Simulation summary

## bismuth iridium sulfide (BiIrS) (P213), temperature: 600, carriers: electrons, doping: 19
strained cells' stresses (r2SCAN+rVV10) results
longitudinal modulus, as AMSET was given it: 255 GPa

## Ca2SiSe4 (Pnma)
strained cells' stresses (r2SCAN+rVV10) results
longitudinal modulus, as AMSET was given it: 62 GPa